DFT results

compound & symmetry & system & method & remark & result \\
\hline
ScLa3 & Imm2, no. 44 & +1.2% uniaxial strain along [010] & LDA & - & Fermi velocity averaged over the Fermi surface 1.872 10⁵ m/s \\
AlInNSb & R3m, no. 160 & +1% biaxial strain in the (0001) plane & LDA & doubtful & Fermi velocity averaged over the Fermi surface 3.984 10⁵ m/s; E(ε) − E(0) 1.344 meV per atom \\